Computed values

[HISS+SOC] In2Al2N3P in Cm: theoretical smallest direct gap = 1.172 eV
[HSE] In₃Ga₂P₂As₃ in R3m: theoretical smallest direct gap = 0.677 eV, hole mass (harmonic mean over directions) = 0.129 m_e
[B3PW91] CuSiAsS in R3m: theoretical smallest direct gap = 1.626 eV
[r2SCAN+rVV10] NaSnBr₃ (sodium tin bromide) in Cmc2₁: theoretical smallest direct gap = 2.738 eV
[DD-r2SCANH] B3 beryllium sulfide, +1.5% (001) biaxial strain: theoretical smallest direct gap = 7.437 eV
[DFT-LDA] Rb₂ZnGeTe₄ in I4̄2m: theoretical smallest direct gap = 0.759 eV
[HSE] CsAlC₂O₆ in R3̄: theoretical smallest direct gap = 6.723 eV
[r²SCAN] CsN₃ (cesium azide) in P4/mmm: theoretical smallest direct gap = 4.372 eV
[DD-r2SCANH+SOC] Rb₃TeF in Pm3̄m: theoretical smallest direct gap = 3.941 eV
[MVS] Tl₂ZrBr₆ in C2/m: theoretical smallest direct gap = 3.088 eV
[GGA-PBEsol] Ba₂ZrGeO₆ in P4/mmm, keeping the Ba₂ZrSnO₆ lattice: theoretical smallest direct gap = 1.416 eV
[N12-SX] Hf₂SnSe₆ in P3̄m1, +1.5% (0001) biaxial strain: theoretical smallest direct gap = 1.873 eV
[HSE] K2Na2SnO4 in C2/m: theoretical smallest direct gap = 2.720 eV
[HSE] HgF₂ (mercuric fluoride) in P3m1: theoretical smallest direct gap = 2.389 eV
[HISS] Rb₂PbCl₆ (rubidium hexachloroplumbate) in Fm3̄m: theoretical smallest direct gap = 2.921 eV
[HSE] AlS (aluminum monosulfide) in R3̄m, keeping the GaS lattice: theoretical smallest direct gap = 3.311 eV
[BLYP] AlBN₂ in P3m1, under +4.5% shear between [112̄0] and [11̄00]: theoretical smallest direct gap = 4.705 eV
[HSE] PbCdSn₂Se₄ in C2/m: theoretical smallest direct gap = 0.999 eV
[HSE06+D3(BJ)] Cu₂PbCl₆ in R3 (remark: doubtful): theoretical smallest direct gap = 0.882 eV
[HSE03] AgScSe₂ in R3̄m: theoretical smallest direct gap = 2.041 eV
[GW (G0W0 from r2SCAN)] Li₂ClI in I4̄2d, -1.5% (001) biaxial strain: theoretical smallest direct gap = 7.031 eV
[HISS] MgSbSe₂I in C2/m, -1.6% uniaxial deformation along [100]: theoretical smallest direct gap = 2.158 eV
[vdW-DF3-opt2] BiSbSe3 in Pmn21: theoretical smallest direct gap = 0.886 eV
[HSEsol] zinc metagermanate ilmenite: theoretical smallest direct gap = 4.507 eV